Calculated properties

Task: estimate the hybrid DFT (HSE06) result for CaBiCr2O8 [#22].
Answer: calculated band gap 0.99 eV

Task: estimate the hybrid DFT (HSE06) result for RbTlMgCl4 [#11].
Answer: calculated band gap 4.85 eV

Q: What does hybrid DFT (HSE06) give for Ca2Ni4PtGe3 [P-4m2]?
A: The calculated band gap is 0.00 eV.

Q: What does hybrid DFT (HSE06) give for Li2PdO2 [#71]?
A: The calculated band gap is 3.20 eV.

Task: estimate the hybrid DFT (HSE06) result for RbCrP2Se5S2 [#5].
Answer: calculated band gap 2.70 eV

Task: estimate the DFT (r2SCAN) result for TaVGe [#189].
Answer: calculated band gap 0.00 eV

Q: What does DFT (r2SCAN) give for LiIrCdH6 [F-43m]?
A: The calculated band gap is 3.80 eV.

Q: What does r²SCAN+rVV10 give for TlAuPSe2S [#12]?
A: The calculated band gap is 1.27 eV.

Q: What does hybrid DFT (HSE06) give for Ga2Te3 [#8]?
A: The calculated band gap is 0.00 eV.
Experimentally, Ga2Te3 (sphalerite, F-43m) has a band gap of 1.35 eV (298 K).

Q: What does r²SCAN+rVV10 give for In2BiTe [Cmcm]?
A: The calculated band gap is 0.00 eV.

Q: What does hybrid DFT (HSE06) give for Ba4As2Se [Fd-3m]?
A: The calculated band gap is 1.65 eV.

Q: What does r²SCAN+rVV10 give for La2GeI2 [#164]?
A: The calculated band gap is 0.54 eV.

Task: estimate the DFT (r2SCAN) result for Ba2AgAu6Si [#166].
Answer: calculated band gap 0.00 eV

Task: estimate the DFT (r2SCAN) result for SrZn2F6 [C2/m].
Answer: calculated band gap 5.18 eV

Q: What does hybrid DFT (HSE06) give for Rb2Tl3Br5 [#12]?
A: The calculated band gap is 3.36 eV.

Task: estimate the hybrid DFT (HSE06) result for CrMnP [#62].
Answer: calculated band gap 0.00 eV